HSE gives NiMn2I6 [C2/m] a maximum absolute local magnetic moment on Mn (atomic-sphere integration) of 4.61 Bohr magnetons and a maximum absolute local magnetic moment on Ni (atomic-sphere integration) of 1.56 Bohr magnetons.

HSE predicts that PrCu3Ru4O12 [Im-3] (remark: 4f moments left out) has a maximum absolute local magnetic moment on Ru (atomic-sphere integration) of 1.08 Bohr magnetons and a maximum absolute local magnetic moment on Cu (atomic-sphere integration) of 0.68 Bohr magnetons.